monoclinic NiCo2Se4 (space group C2/m), (001) surface, 10.5 Å film
functional: DFT-r2SCAN
work function φ: 5.27 eV

Ta2Mo3S5Se5 (space group Cm), sheet, 1 layer
functional: HISS
remark: doubtful
work function φ: 5.87 eV

hexagonal BaMo3Se3 (10-10) surface (space group P6_3/m), 7.7 Å thick
functional: r2SCAN+D3(BJ)-ATM
work function φ: 2.52 eV

tetragonal LaBi3 (100) surface (space group I4/mmm), 4.7 Å thick
functional: DFT-HSE06
work function φ: 3.73 eV

Sc3SiN, film with its surfaces parallel to the (100) planes, around 9 Å in thickness, indices relative to the ordered structure's axes, outermost Sc exchanged for In
functional: DFT-PBEsol
work function φ: 3.94 eV

SrMg2InGe (space group I4mm), (100) surface, 4.5 Å film
functional: MVS
work function φ: 2.92 eV

PdAuSb2 (space group P-3m1), (10-10) surface, 11.1 Å film
functional: DFT-HSE06
work function φ: 4.65 eV

monoclinic Sc6CN2 (100) surface (space group C2/m), 20.6 Å thick
functional: DFT-HSE06
work function φ: 2.49 eV

L12 Pd3Ag (311) surface, 10.6 Å thick
functional: DFT-HSE06
work function φ: 4.74 eV

YCu4 (space group I4/mmm), (001) surface, 4.4 Å film
functional: DFT-r2SCAN
work function φ: 3.26 eV

Cr2Mn, film with its surfaces parallel to the (0001) planes, around 12 Å thick, {111} surface in the parent cubic setting
functional: DFT-PBEsol
work function φ: 4.09 eV

tetragonal AuAl (101) surface (space group P4/nmm), 8.8 Å thick
functional: vdW-DF-cx
work function φ: 4.14 eV

tetragonal Ba4Bi2O (100) surface (space group I4mm), 7.8 Å thick
functional: DFT-PBEsol
work function φ: 2.73 eV

orthorhombic HfMoGe (100) surface (space group Pnma), 3.5 Å thick
functional: DFT-HSE06
work function φ: 3.48 eV

Rh4NiZn, film with its surfaces parallel to the (100) planes, around 13 Å in thickness, indices relative to the ordered structure's axes, outermost Ni exchanged for Co
functional: DFT-HSE06
remark: doubtful
work function φ: 4.78 eV

AgBrCl (space group Cm), sheet, 1 layer
functional: DFT (LDA)
remark: doubtful
work function φ: 6.38 eV

Zr8Sn, film with its surfaces parallel to the (110) planes, parent-cubic {100} orientation, thickness of about 14 Å, with replacement of the outermost zirconium by scandium
functional: DFT-PBEsol
work function φ: 3.39 eV

trigonal Ni2H (10-11) surface (space group P-3m1), 9.6 Å thick
functional: DFT-PBEsol
work function φ: 5.10 eV

WSnS2Se2, two-dimensional (2D) nanosheet
functional: DFT-PBEsol
remark: doubtful
work function φ: 5.58 eV

PtV2S6, Sn-for-vanadium substitution (Sn_V) in a sheet, 1 out of 6
functional: DFT-HSE06
remark: doubtful
work function φ: 6.14 eV

orthorhombic YFeAl4 (001) surface (space group Pmma), 13.3 Å thick
functional: mBEEF
work function φ: 3.73 eV

Pd5Al2 (space group C2/c), (001) surface, 10.7 Å film
functional: DFT-HSE06
work function φ: 4.52 eV

rhombohedral CaPdCuGa (11-20) surface (space group R3m), 4.3 Å thick
functional: DFT-r2SCAN
remark: doubtful
work function φ: 3.80 eV

monoclinic Pd2TeSe2S (100) surface (space group P2_1), 18.3 Å thick
functional: MS-PBEl
work function φ: 4.28 eV

rhombohedral Zr2Ni3Sn2 (11-20) surface (space group R3m), 10.9 Å thick
functional: HISS
work function φ: 4.15 eV

Y2Au2Pb, film with its surfaces parallel to the (100) planes, slab thickness of about 8 Å
functional: DFT-HSE06
remark: doubtful: this k-mesh is coarse for a metal
work function φ: 3.45 eV

CaGaAl2, film with its surfaces parallel to the (001) planes, around 11 Å in thickness, indices relative to the ordered structure's axes, outermost Al exchanged for Sn
functional: DFT (LDA)
work function φ: 4.06 eV

Nb2AuC (space group R3m), (11-20) surface, 7.8 Å film
functional: DFT-HSE06
work function φ: 3.66 eV

CsF2 (space group I4/mmm), (001) surface, 7.1 Å film
functional: DFT-r2SCAN
work function φ: 7.27 eV

rhombohedral V4Cr (10-11) surface (space group R-3m), 13.8 Å thick
functional: DFT-HSE06
work function φ: 3.75 eV

orthorhombic V2WCr3 (100) surface (space group Cmmm), 8.3 Å thick
functional: rMS-RPBEl
work function φ: 4.62 eV

tetragonal Ti5In2Sb (100) surface (space group I4/mmm), 4.1 Å thick
functional: DFT-HSE06
work function φ: 4.09 eV